Calculated properties

With HSE06 ΔSCF on r2SCAN+rVV10 geometries, we obtain for an N atom (in C8H25N4Zr; bonded to 2 C and Zr; one of 3 alike) of reacted Zr(NMe2)4 (turned into C8H25N4Zr (with H from the slab, on O)) on α-quartz SiO2(0001) with a geminal silanol density of 9.7 nm⁻² (adsorption density 0.70 nm⁻²) (remark: not checked against measurements; other products may be lower) a core-level shift (CLS) of N 1s relative to N with 2 C and one Zr as bonded neighbours in the isolated Zr(NMe2)4 molecule of -0.24 eV.